DFT results

| Compound | Symmetry | System | Method | Result |
|---|---|---|---|---|
| orthorhombic Ge2N2O | #36 | - | HSE06@PBE | computed minimum direct band gap 4.001 eV |
| In2AlAs3 | P3m1 | (11-20) surface, 6.3 Å film | PET-OMat-S (machine-learned potential) | γ_surf 0.5 J/m2 |